single Au adatom on 3% biaxially tensile-strained Co(0001) by r2SCAN+rVV10 (remark: this method missed its lab check on metal adatoms) → adatom binding energy relative to the free atom (negative = bound) -3.625 eV
single Ag adatom on 3% biaxially tensile-strained Pt(111) by PBEsol (remark: the same calculation in r2SCAN+rVV10 missed its lab check on metal adatoms) → adatom binding energy relative to the free atom (negative = bound) -3.018 eV
Rh/W(100) (single adatom) by PBEsol (remark: the same calculation in r2SCAN+rVV10 missed its lab check on metal adatoms) → adatom binding energy relative to the free atom (negative = bound) -7.419 eV
single Ir adatom on 3% biaxially tensile-strained Au(111) by r2SCAN+rVV10 (remark: this method missed its lab check on metal adatoms; the adatom is metastable, as it's lower once it enters or rearranges the surface; functionals disagree on its spin) → adatom binding energy relative to the free atom (negative = bound) -4.009 eV
single Mo adatom on Al(111) with 0.25 ML Zr substituted into the top layer by r2SCAN+rVV10 (remark: this method missed its lab check on metal adatoms; the adatom is metastable, as it's lower once it enters or rearranges the surface; functionals disagree on its spin; the added element's arrangement is assumed) → adatom binding energy relative to the free atom (negative = bound) -2.274 eV
W/Ag(110) (single adatom) by r2SCAN+rVV10 (remark: this method missed its lab check on metal adatoms; the adatom is metastable, as it's lower once it enters or rearranges the surface) → adatom binding energy relative to the free atom (negative = bound) -3.106 eV
Sb/Re(0001) (single adatom) by PBEsol (remark: not checked against measurements) → adatom binding energy relative to the free atom (negative = bound) -4.457 eV
a single Ga adatom on bare GaAs(110) by HSE06+D3(BJ)//r2SCAN+rVV10 (remark: the same calculation in r2SCAN+rVV10 missed its lab check on metal adatoms; D3's coefficients switch near this geometry) → adatom binding energy relative to the free atom (negative = bound) -2.089 eV
a single Fe adatom on monolayer 1T-SnS2 by PBEsol (remark: the same calculation in r2SCAN+rVV10 missed its lab check on metal adatoms) → adatom binding energy relative to the free atom (negative = bound) -4.683 eV
a single P adatom on bare RuAl(110) by r2SCAN+rVV10 (remark: not checked against measurements; the program warned about an electronic state; the slab's magnetism may be an artefact) → adatom binding energy relative to the free atom (negative = bound) -5.557 eV
a single S adatom on bare NiAl(110) by RPBE (remark: not checked against measurements) → adatom binding energy relative to the free atom (negative = bound) -4.342 eV
Zr/Ta(100) (single adatom) by r2SCAN+rVV10 (remark: this method missed its lab check on metal adatoms; functionals disagree on its spin) → adatom binding energy relative to the free atom (negative = bound) -5.550 eV
In/Rh(100) (single adatom) by r2SCAN+rVV10 (remark: this method missed its lab check on metal adatoms; the program warned about an electronic state) → adatom binding energy relative to the free atom (negative = bound) -4.296 eV
a single Mn adatom on bare cubic TaN(100), distorted by RPBE (remark: the same calculation in r2SCAN+rVV10 missed its lab check on metal adatoms; a soft, vacancy-free slab, unlike the real crystal) → adatom binding energy relative to the free atom (negative = bound) -1.603 eV
Mo/Ir(111) (single Mo adatom, 0.25 ML C) by PBEsol (remark: the same calculation in r2SCAN+rVV10 missed its lab check on metal adatoms; the added element's arrangement is assumed) → adatom binding energy relative to the free atom (negative = bound) -7.761 eV
lone W atom adsorbed on H-covered Si(100)-2×1 (two H per dimer, one on each Si atom) by PBEsol (remark: the same calculation in r2SCAN+rVV10 missed its lab check on metal adatoms; the adatom is metastable, as it's lower once it enters or rearranges the surface; it lies within the top layers, so is no ordinary adatom; it has partly or wholly broken a bond of the surface) → adatom binding energy relative to the free atom (negative = bound) -5.016 eV
single Co adatom on Cu(111) with 0.25 ML W substituted into the top layer by RPBE (remark: the same calculation in r2SCAN+rVV10 missed its lab check on metal adatoms; the adatom is metastable, as it's lower once it enters or rearranges the surface; functionals disagree on its spin; the added element's arrangement is assumed) → adatom binding energy relative to the free atom (negative = bound) -3.335 eV
isolated Cr adatom on the bare GaN(10-10) surface by rev-vdW-DF2 (remark: the same calculation in r2SCAN+rVV10 missed its lab check on metal adatoms; the adatom is metastable, as it's lower once it enters or rearranges the surface) → adatom binding energy relative to the free atom (negative = bound) -2.330 eV
a single Ti adatom on monolayer MoS2 under 3% of biaxial tension by PBEsol (remark: the same calculation in r2SCAN+rVV10 missed its lab check on metal adatoms; functionals disagree on its spin) → adatom binding energy relative to the free atom (negative = bound) -3.503 eV
a single Co adatom on bare β-Si3N4(0001) by r2SCAN+rVV10 (remark: this method missed its lab check on metal adatoms; the adatom is metastable, as it's lower once it enters or rearranges the surface; the surface is metastable, as it has a lower form) → adatom binding energy relative to the free atom (negative = bound) -4.592 eV
one B adatom on a bare (001)-oriented surface of the tetragonal W2N polymorph with the β-Mo2N crystal structure by RPBE (remark: not checked against measurements; the adatom is metastable, as it's lower once it enters or rearranges the surface; the surface is metastable, as it has a lower form) → adatom binding energy relative to the free atom (negative = bound) -6.583 eV
single Cl adatom on one-layer MoSe2 by rev-vdW-DF2 (remark: not checked against measurements) → adatom binding energy relative to the free atom (negative = bound) -1.150 eV
a single W adatom on Mg(0001) by PBEsol (remark: the same calculation in r2SCAN+rVV10 missed its lab check on metal adatoms; the adatom is metastable, as it's lower once it enters or rearranges the surface) → adatom binding energy relative to the free atom (negative = bound) -2.781 eV
single Ni adatom on the V(110) surface by PBEsol (remark: the same calculation in r2SCAN+rVV10 missed its lab check on metal adatoms) → adatom binding energy relative to the free atom (negative = bound) -5.422 eV